{"compound": "Ge5Si3", "space_group": "P-43m", "method": "r2SCAN", "cell volume per atom [A^3/atom]": 21.7}
{"compound": "Pt3Al", "space_group": "Pm-3m", "method": "CHGNet 0.3.0 (machine-learned potential)", "cell volume per atom [A^3/atom]": 15.1}
{"compound": "Sr₃CaN₂Cl₂", "space_group": "R-3m, no. 166", "method": "PBEsol", "cell volume per atom [A^3/atom]": 21.3}
{"compound": "SrCdSn₂P₄", "space_group": "I-4, no. 82", "method": "PBEsol", "cell volume per atom [A^3/atom]": 27.6}
{"compound": "NaCaLaF₆", "space_group": "P3, no. 143", "system": "biaxially strained by -1% in the (0001) plane", "method": "r2SCAN", "cell volume per atom [A^3/atom]": 13.1}
{"compound": "Li2Ba2ZrS5", "space_group": "C2/m", "system": "+1% biaxial strain in the (001) plane", "method": "PET-MAD-S 1.6 (machine-learned potential)", "cell volume per atom [A^3/atom]": 23.8}
{"compound": "CoPt3Al4", "space_group": "R3", "system": "at 6 GPa", "method": "EAM (force field)", "cell volume per atom [A^3/atom]": 14.3}
{"compound": "TiNbSn₂As₂", "space_group": "P4mm, no. 99", "method": "TPSS", "cell volume per atom [A^3/atom]": 19.9}